Computed values

compound  symmetry  case  theory  remark  log10 of the vacancy-to-host-atom ratio at which half of the fluorine is trapped at 100 °C  log10 of the vacancy-to-host-atom ratio at which half of the fluorine is trapped at 400 °C  log10 of the vacancy-to-host-atom ratio at which half of the fluorine is trapped at 800 °C
Nb4N3  I4/mmm  one F atom captured by the N monovacancy, lowest-energy N site  r²SCAN+rVV10 on rescaled r²SCAN geometries  not checked against measurements; the lowest interstitial has a host atom off its site, which may take a high barrier to reach  -13.1  -7.2  -4.4
TiC  Fm-3m  one F atom captured by the Ti monovacancy  r2SCAN  not checked against measurements; the lone vacancy reconstructs, with host C displaced off the lattice sites  -52.4  -28.9  -18.0
PtAl2  Fm-3m  one F atom captured by the Al monovacancy  r²SCAN+rVV10 on rescaled r²SCAN geometries  not checked against measurements; the lowest interstitial has a host atom off its site, which may take a high barrier to reach; in the undisturbed crystal it would dissolve less, bind to vacancies more strongly and perhaps move faster  -6.1  -3.4  -2.2